Computed values

Within r²SCAN, Tc_In in bixbyite indium oxide (on the In site with 6 O neighbours at a mean 2.19 Å, net spin 1 μB at charge +3 and 2 μB at charge +2) is found to have a mass-weighted displacement ΔQ between charge states +3 and +2 of 2.07 amu^½ Å and a largest atomic displacement between the +3 and +2 charge states of 0.17 Å.
Hf on Ga's site next to a vacancy of Ga in beta-Ga2O3 in C2/m (on the Ga site with 4 O neighbours at a mean 1.84 Å and the Ga site with 4 O neighbours at a mean 1.84 Å, net spin 2 μB at charge 0 and 1 μB at charge -1) was studied in r²SCAN (remark: it has rearranged away from the named sites; one charge is never the lowest (negative U)), where its mass-weighted displacement ΔQ between charge states 0 and -1 equals 2.60 amu^½ Å and its largest atomic displacement between the 0 and -1 charge states equals 0.20 Å.
The (Va_C + Va_C) complex in cubic C (carbon) in Fd3̄m (net spin 0 μB at charge +2 and 1 μB at charge +1) was studied in HSE, where its mass-weighted displacement ΔQ between charge states +2 and +1 equals 0.40 amu^½ Å and its largest atomic displacement between the +2 and +1 charge states equals 0.04 Å.
Within r²SCAN, Co on Ti's site in rutile TiO2 in P42/mnm (net spin 2 μB at charge +1 and 1 μB at charge 0) (remark: one charge is never the lowest (negative U); the same atoms are lower as another defect; one charge would lose its carrier to a band; depends on the cell's size) is found to have a mass-weighted displacement ΔQ between charge states +1 and 0 of 2.59 amu^½ Å and a largest atomic displacement between the +1 and 0 charge states of 0.17 Å.
B_N in cubic BN (boron nitride) in F4̄3m (net spin 1 μB at charge -1 and 0 μB at charge -2) was studied in DD-r2SCAN, where its mass-weighted displacement ΔQ between charge states -1 and -2 equals 0.60 amu^½ Å and its largest atomic displacement between the -1 and -2 charge states equals 0.09 Å.
Within DD-r2SCAN, Va_O in θ-alumina in C2/m (on the O site with 3 Al neighbours at a mean 1.83 Å, net spin 0 μB at charge +2 and 1 μB at charge +1) (remark: one charge is never the lowest (negative U)) is found to have a mass-weighted displacement ΔQ between charge states +2 and +1 of 6.30 amu^½ Å and a largest atomic displacement between the +2 and +1 charge states of 1.11 Å.
Within DD-r2SCAN, Va_O in rutile germanium dioxide (net spin 1 μB at charge +1 and 0 μB at charge 0) (remark: one charge is never the lowest (negative U)) is found to have a mass-weighted displacement ΔQ between charge states +1 and 0 of 2.66 amu^½ Å and a largest atomic displacement between the +1 and 0 charge states of 0.19 Å.
an O vacancy near the interface of amorphous SiO2 on β-Ga2O3(010) (3.1 Å into the amorphous SiO2 from interface 1, at a site bonded to 2 Si) was studied in HSE (remark: one site in one model; a nearby site is lower; a lower state of another sort isn't counted; this method missed its lab check; includes rebonding), where its mass-weighted displacement ΔQ between charge states +2 and 0 equals 14.1 amu^½ Å.
Within HISS, the (Si_C + Hᵢ) complex in 4H-silicon carbide (on the quasi-cubic site of C, net spin 0 μB at charge +1 and 1 μB at charge 0, in a metastable form at charge 0) (remark: one charge is never the lowest (negative U)) is found to have a mass-weighted displacement ΔQ between charge states +1 and 0 of 1.18 amu^½ Å and a largest atomic displacement between the +1 and 0 charge states of 0.42 Å.
Al on N's site in wurtzite AlN in P63mc (net spin 0 μB at charge +4 and 1 μB at charge +3) was studied in r²SCAN (remark: the same atoms are lower as another defect; one charge is never the lowest (negative U); an unsure charge correction), where its mass-weighted displacement ΔQ between charge states +4 and +3 equals 5.07 amu^½ Å and its largest atomic displacement between the +4 and +3 charge states equals 0.74 Å.
Within DD-r2SCAN, In_Hf in ferroelectric orthorhombic hafnium oxide (net spin 1 μB at charge -2 and 0 μB at charge -3) (remark: one charge is never the lowest (negative U); the same atoms are lower as another defect) is found to have a mass-weighted displacement ΔQ between charge states -2 and -3 of 5.71 amu^½ Å and a largest atomic displacement between the -2 and -3 charge states of 0.50 Å.
Within r²SCAN, the (C_Si + Fᵢ) complex in diamond cubic silicon in Fd3̄m (net spin 1 μB at charge 0 and 0 μB at charge -1, in a metastable form at charge -1) (remark: one charge is never the lowest (negative U); one charge would lose its carrier to a band) is found to have a mass-weighted displacement ΔQ between charge states 0 and -1 of 1.88 amu^½ Å and a largest atomic displacement between the 0 and -1 charge states of 0.30 Å.
Within DD-r2SCAN, the (Al_Si + Zr_Si) complex in alpha-quartz silica (net spin 2 μB at charge +1 and 1 μB at charge 0, in a metastable form at charge +1) (remark: the same atoms are lower as another defect) is found to have a mass-weighted displacement ΔQ between charge states +1 and 0 of 3.71 amu^½ Å and a largest atomic displacement between the +1 and 0 charge states of 0.40 Å.
A vacancy of Te in zinc-blende CdTe in F-43m (net spin 1 μB at charge +1 and 0 μB at charge 0) was studied in DD-r2SCAN (remark: one charge is never the lowest (negative U)), where its mass-weighted displacement ΔQ between charge states +1 and 0 equals 18.94 amu^½ Å and its largest atomic displacement between the +1 and 0 charge states equals 1.47 Å.
Within DD-r2SCAN, P_S in zincblende zinc sulfide in F4̄3m (net spin 0 μB at charge +3 and 1 μB at charge +2) (remark: it has rearranged away from the named sites; one charge is never the lowest (negative U)) is found to have a mass-weighted displacement ΔQ between charge states +3 and +2 of 8.37 amu^½ Å and a largest atomic displacement between the +3 and +2 charge states of 0.69 Å.
Within DD-r2SCAN, Mn_Zr in baddeleyite (zirconia) (net spin 4 μB at charge +1 and 3 μB at charge 0) (remark: the spin is unsure) is found to have a mass-weighted displacement ΔQ between charge states +1 and 0 of 2.75 amu^½ Å and a largest atomic displacement between the +1 and 0 charge states of 0.19 Å.
Within HSE, Fe_Hf in ordered Hf₀.₅Zr₀.₅O₂ in Pc (net spin 4 μB at charge +2 and 5 μB at charge +1, in a metastable form at charge +2) (remark: the same atoms are lower as another defect; may be a broken-symmetry spin state; the spin is unsure) is found to have a mass-weighted displacement ΔQ between charge states +2 and +1 of 3.15 amu^½ Å and a largest atomic displacement between the +2 and +1 charge states of 0.16 Å.
Within HSE, N-on-O substitutional defect near the amorphous Al₂O₃/amorphous In₃GaZn₂O₈ heterointerface (2.4 Å into the amorphous In3GaZn2O8 from interface 1, at a site bonded to 2 Ga + 1 Zn) (remark: one site in one model; the glass itself may hold the carrier; includes a wider rearrangement of the stack; not converged with the cell's size; its depth differs with its charge; this method missed its lab check; includes rebonding) is found to have a mass-weighted displacement ΔQ between charge states +5 and 0 of 33.8 amu^½ Å.
P on Ge's site next to P on Ge's site in diamond-cubic Ge in Fd-3m (net spin 1 μB at charge +1 and 0 μB at charge 0) was studied in r²SCAN (remark: the pair isn't bound at some charges), where its mass-weighted displacement ΔQ between charge states +1 and 0 equals 2.34 amu^½ Å and its largest atomic displacement between the +1 and 0 charge states equals 0.11 Å.
Within DD-r2SCAN, Zn_Ti in tetragonal strontium titanate (net spin 1 μB at charge -1 and 0 μB at charge -2) (remark: one charge is never the lowest (negative U); depends on the cell's size; may include a distortion of the host itself) is found to have a mass-weighted displacement ΔQ between charge states -1 and -2 of 3.68 amu^½ Å and a largest atomic displacement between the -1 and -2 charge states of 0.26 Å.